DFT results

At the r²SCAN level, BaCuN (001) (space group C2/c) shows an adsorption energy of whole NH3 in r2SCAN of -0.73 eV.
According to r²SCAN+U, cubic spinel cobalt ferrite has a computed least direct gap of 1.78 eV.
At the GGA-PBEsol level, VNiB3 (space group Cmcm) shows an energy of formation of -0.60 eV per atom.
At the r²SCAN+rVV10 level, RaSnO3 (space group P6_3/mmc) shows a bulk modulus of 119 GPa.
At the HSE06 level, CuInTe2 (copper indium telluride) (space group Pmc2_1) shows a computed band gap of 0.91 eV. In experiments on CuInTe2 (chalcopyrite, I-42d), the band gap is 0.95 eV (298 K).
At the r²SCAN+rVV10 level, RbTa7Mo2N10 (space group P-6m2) shows a bulk modulus of 301 GPa.
According to r²SCAN+rVV10, Cs2GeCl4 (001) (space group Pnma) has an ionization potential of 5.18 eV.
According to r²SCAN, the (331) surface of Co2BeSi (space group Fm-3m) has a work function of 4.75 eV.
According to rev-vdW-DF2, KPtAsS2 (space group P2_1) has a volume of 24.4 Å³ per atom.
According to r²SCAN, Ti2NCl2 (space group P-3m1) has a density of 3.81 g/cm³, an energy above competing phases of -20 meV/atom, a cohesive energy of 5.24 eV/atom and a states at Fermi level of 0.32 per eV per atom.
According to r²SCAN, neutral V_In in In2Cr2Ti7N8 (space group P-3m1) (In-rich) has a defect formation energy of 0.25 eV.
At the r²SCAN+rVV10 level, Be3AlPON4 (space group P2_1) shows an energy of formation of -1.67 eV per atom.